* tetragonal K4U3S10 in I4mm: r²SCAN+rVV10 Drude plasma energy ħΩ_p 0.36 eV, Fermi-surface rms average of vF 0.64 ×10⁵ m/s, ρ0λ product 413 ×10⁻¹⁶ Ω m², plasma frequency along the direction where it is lowest 0.00 eV, largest principal value of ωp 0.45 eV, figure of merit ρλ along the optimal transport axis 275 ×10⁻¹⁶ Ω m²
* tetragonal MoNi2Ir in I-4m2: r²SCAN Drude plasma energy ħΩ_p 4.83 eV, Fermi-surface rms average of vF 3.80 ×10⁵ m/s, ρ0λ product 8.60 ×10⁻¹⁶ Ω m², plasma frequency along the direction where it is lowest 4.57 eV, largest principal value of ωp 4.95 eV, figure of merit ρλ along the optimal transport axis 8.47 ×10⁻¹⁶ Ω m²
* orthorhombic Zr4PtN2 in Cmcm: r²SCAN Drude plasma energy ħΩ_p 3.58 eV, Fermi-surface rms average of vF 4.02 ×10⁵ m/s, ρ0λ product 16.0 ×10⁻¹⁶ Ω m², plasma frequency along the direction where it is lowest 2.50 eV, largest principal value of ωp 4.50 eV, figure of merit ρλ along the optimal transport axis 10.5 ×10⁻¹⁶ Ω m²
* orthorhombic LaPt2Ga in Pnma: r²SCAN Drude plasma energy ħΩ_p 2.95 eV, Fermi-surface rms average of vF 4.23 ×10⁵ m/s, ρ0λ product 25.7 ×10⁻¹⁶ Ω m², plasma frequency along the direction where it is lowest 2.44 eV, largest principal value of ωp 3.51 eV, figure of merit ρλ along the optimal transport axis 18.1 ×10⁻¹⁶ Ω m²
* RhPt2Zn6 in C2/m: r²SCAN Drude plasma energy ħΩ_p 6.11 eV, Fermi-surface rms average of vF 9.38 ×10⁵ m/s, ρ0λ product 12.6 ×10⁻¹⁶ Ω m², plasma frequency along the direction where it is lowest 4.88 eV, largest principal value of ωp 7.38 eV, figure of merit ρλ along the optimal transport axis 8.80 ×10⁻¹⁶ Ω m²
* monoclinic FeRhAs in P2_1/m: r²SCAN Drude plasma energy ħΩ_p 1.60 eV, Fermi-surface rms average of vF 2.34 ×10⁵ m/s, ρ0λ product 50.2 ×10⁻¹⁶ Ω m², plasma frequency along the direction where it is lowest 1.45 eV, largest principal value of ωp 1.70 eV, figure of merit ρλ along the optimal transport axis 47.6 ×10⁻¹⁶ Ω m²
* tetragonal Sc4Ga2O in I4/mmm: r²SCAN Drude plasma energy ħΩ_p 1.58 eV, Fermi-surface rms average of vF 3.00 ×10⁵ m/s, ρ0λ product 65.8 ×10⁻¹⁶ Ω m², plasma frequency along the direction where it is lowest 1.47 eV, largest principal value of ωp 1.77 eV, figure of merit ρλ along the optimal transport axis 58.6 ×10⁻¹⁶ Ω m²
* trigonal Y2CH2 in P-3m1: r²SCAN Drude plasma energy ħΩ_p 1.19 eV, Fermi-surface rms average of vF 3.58 ×10⁵ m/s, ρ0λ product 141 ×10⁻¹⁶ Ω m², plasma frequency along the direction where it is lowest 1.10 eV, largest principal value of ωp 1.34 eV, figure of merit ρλ along the optimal transport axis 113 ×10⁻¹⁶ Ω m²
* triclinic Co3Ge2Si in P1: r²SCAN Drude plasma energy ħΩ_p 0.92 eV, Fermi-surface rms average of vF 1.39 ×10⁵ m/s, ρ0λ product 93.8 ×10⁻¹⁶ Ω m², plasma frequency along the direction where it is lowest 0.89 eV, largest principal value of ωp 0.94 eV, figure of merit ρλ along the optimal transport axis 88.8 ×10⁻¹⁶ Ω m²
* monoclinic SnVF2 in C2/m: r²SCAN+U+rVV10 Drude plasma energy ħΩ_p 5.43 eV, Fermi-surface rms average of vF 11.1 ×10⁵ m/s, ρ0λ product 20.6 ×10⁻¹⁶ Ω m², plasma frequency along the direction where it is lowest 0.37 eV, largest principal value of ωp 7.18 eV, figure of merit ρλ along the optimal transport axis 12.1 ×10⁻¹⁶ Ω m²
* tetragonal BaRh4Ge6 in I-42m: r²SCAN Drude plasma energy ħΩ_p 2.63 eV, Fermi-surface rms average of vF 4.36 ×10⁵ m/s, ρ0λ product 35.6 ×10⁻¹⁶ Ω m², plasma frequency along the direction where it is lowest 1.13 eV, largest principal value of ωp 3.12 eV, figure of merit ρλ along the optimal transport axis 25.9 ×10⁻¹⁶ Ω m²
* Fe2RhO in P3m1: r²SCAN Drude plasma energy ħΩ_p 3.33 eV, Fermi-surface rms average of vF 2.71 ×10⁵ m/s, ρ0λ product 15.2 ×10⁻¹⁶ Ω m², plasma frequency along the direction where it is lowest 0.44 eV, largest principal value of ωp 4.07 eV, figure of merit ρλ along the optimal transport axis 10.3 ×10⁻¹⁶ Ω m²
* orthorhombic Ca2CoRhSn4 in Amm2: r²SCAN Drude plasma energy ħΩ_p 2.95 eV, Fermi-surface rms average of vF 4.16 ×10⁵ m/s, ρ0λ product 25.4 ×10⁻¹⁶ Ω m², plasma frequency along the direction where it is lowest 2.82 eV, largest principal value of ωp 3.04 eV, figure of merit ρλ along the optimal transport axis 24.3 ×10⁻¹⁶ Ω m²
* ScMg2Ni in I4/mmm: r²SCAN Drude plasma energy ħΩ_p 4.79 eV, Fermi-surface rms average of vF 5.17 ×10⁵ m/s, ρ0λ product 11.5 ×10⁻¹⁶ Ω m², plasma frequency along the direction where it is lowest 4.20 eV, largest principal value of ωp 5.06 eV, figure of merit ρλ along the optimal transport axis 10.7 ×10⁻¹⁶ Ω m²
* Pt3Sn2Ge2 in C2/m: r²SCAN Drude plasma energy ħΩ_p 5.45 eV, Fermi-surface rms average of vF 8.28 ×10⁵ m/s, ρ0λ product 14.8 ×10⁻¹⁶ Ω m², plasma frequency along the direction where it is lowest 4.06 eV, largest principal value of ωp 6.63 eV, figure of merit ρλ along the optimal transport axis 10.5 ×10⁻¹⁶ Ω m²
* GdOsB4 in Pbam: r²SCAN Drude plasma energy ħΩ_p 2.76 eV, Fermi-surface rms average of vF 4.65 ×10⁵ m/s, ρ0λ product 31.8 ×10⁻¹⁶ Ω m², plasma frequency along the direction where it is lowest 2.48 eV, largest principal value of ωp 2.90 eV, figure of merit ρλ along the optimal transport axis 27.8 ×10⁻¹⁶ Ω m²
* trigonal Ti5Mn4 in P-3m1: r²SCAN Drude plasma energy ħΩ_p 3.05 eV, Fermi-surface rms average of vF 2.50 ×10⁵ m/s, ρ0λ product 15.1 ×10⁻¹⁶ Ω m², plasma frequency along the direction where it is lowest 2.63 eV, largest principal value of ωp 3.24 eV, figure of merit ρλ along the optimal transport axis 13.9 ×10⁻¹⁶ Ω m²
* cubic BaRh4Bi12 in Im-3: r²SCAN+rVV10 Drude plasma energy ħΩ_p 2.17 eV, Fermi-surface rms average of vF 2.92 ×10⁵ m/s, ρ0λ product 34.3 ×10⁻¹⁶ Ω m²
* monoclinic Sr8As2N3 in C2/m: r²SCAN+rVV10 Drude plasma energy ħΩ_p 0.96 eV, Fermi-surface rms average of vF 3.16 ×10⁵ m/s, ρ0λ product 200 ×10⁻¹⁶ Ω m², plasma frequency along the direction where it is lowest 0.78 eV, largest principal value of ωp 1.14 eV, figure of merit ρλ along the optimal transport axis 119 ×10⁻¹⁶ Ω m²
* orthorhombic BaAgZnIn2 in Imm2: r²SCAN Drude plasma energy ħΩ_p 4.38 eV, Fermi-surface rms average of vF 5.53 ×10⁵ m/s, ρ0λ product 17.5 ×10⁻¹⁶ Ω m², plasma frequency along the direction where it is lowest 4.18 eV, largest principal value of ωp 4.50 eV, figure of merit ρλ along the optimal transport axis 15.8 ×10⁻¹⁶ Ω m²
* Lu5Ga3O in I4/mcm: r²SCAN Drude plasma energy ħΩ_p 1.19 eV, Fermi-surface rms average of vF 3.20 ×10⁵ m/s, ρ0λ product 128 ×10⁻¹⁶ Ω m², plasma frequency along the direction where it is lowest 1.10 eV, largest principal value of ωp 1.36 eV, figure of merit ρλ along the optimal transport axis 96.5 ×10⁻¹⁶ Ω m²
* hexagonal La8NiIn3 in P6_3mc: r²SCAN Drude plasma energy ħΩ_p 1.21 eV, Fermi-surface rms average of vF 1.54 ×10⁵ m/s, ρ0λ product 57.6 ×10⁻¹⁶ Ω m², plasma frequency along the direction where it is lowest 1.17 eV, largest principal value of ωp 1.30 eV, figure of merit ρλ along the optimal transport axis 50.3 ×10⁻¹⁶ Ω m²
* orthorhombic Nb12InSb3 in Pmmm: r²SCAN Drude plasma energy ħΩ_p 2.44 eV, Fermi-surface rms average of vF 1.96 ×10⁵ m/s, ρ0λ product 19.4 ×10⁻¹⁶ Ω m², plasma frequency along the direction where it is lowest 2.29 eV, largest principal value of ωp 2.53 eV, figure of merit ρλ along the optimal transport axis 18.2 ×10⁻¹⁶ Ω m²
* Ta6Cr5Ru in Immm: r²SCAN Drude plasma energy ħΩ_p 5.02 eV, Fermi-surface rms average of vF 4.72 ×10⁵ m/s, ρ0λ product 10.2 ×10⁻¹⁶ Ω m², plasma frequency along the direction where it is lowest 4.76 eV, largest principal value of ωp 5.48 eV, figure of merit ρλ along the optimal transport axis 8.67 ×10⁻¹⁶ Ω m²